alpha-SnO (space group P4/nmm), Ce substitutional on Sn (CeSn)
functional: r2SCAN+rVV10
shortest Ce–O bond length, q = +1: 2.30 Å
off-center displacement of Ce (charge state +1): 0.07 Å